Simulation summary

HgUBr₆ (P1̄)
functional: r²SCAN+U
mean Bader atomic volume of mercury: 22.8 Å³
mean Bader atomic volume of uranium: 20.5 Å³
mean Bader atomic volume of bromine: 37.9 Å³

Sr₇Ge₆ (Pnma)
functional: r²SCAN
mean Bader atomic volume of strontium: 22.0 Å³
mean Bader atomic volume of germanium: 40.1 Å³

Pt₂FeGe (Fmmm)
functional: r²SCAN
density of states at the Fermi energy including spin-orbit interaction: 0.32 per eV per atom

MgHf₂CoIr₂Al₂ (P4̄m2)
functional: r²SCAN
shortest Co–Al distance: 2.69 Å
shortest Hf–Co distance: 2.69 Å
shortest Hf–Ir distance: 2.69 Å
shortest Ir–Al distance: 2.69 Å
shortest Mg–Al distance: 2.77 Å

YScIn2 (Pmmm)
functional: r²SCAN
elastic stiffness constant C44: 56.3 GPa
elastic stiffness constant C55: 46.1 GPa
elastic stiffness constant C66: 52.7 GPa

Nb₁₄IrPd (Cmmm)
functional: r²SCAN
absorption cross section per unit volume of a small sphere in water from 400 to 700 nm: 12 μm²/μm³
absorption cross section per unit volume of a small sphere in water from 700 to 1350 nm: 3.1 μm²/μm³

SnTaS₃ (Pnma)
functional: r²SCAN+rVV10
unscreened Drude plasma energy: 2.27 eV
smallest principal Drude plasma energy ħω_p: 0.92 eV
energy of the lowest plasmon mode: 0.92 eV
width of the transparent region above the plasmon frequency: 0.00 eV
percentage of solar radiation absorbed by an opaque slab: 62 %
visible light transmission (VLT) through a 10 nm film: 44 %

FrPaB₂O₆ (Pmn2₁)
functional: r²SCAN
n(Pa 6d) per atom summed over filled states: 1.6
centre of gravity of the occupied Pa 6d states with respect to the top of the valence band: -3.17 eV
n(Pa 5f) per atom summed over filled states: 1.5
centre of gravity of the occupied Pa 5f states with respect to the top of the valence band: -1.84 eV
n(B 2p) per atom summed over filled states: 1.0
centre of gravity of the occupied B 2p states with respect to the top of the valence band: -4.31 eV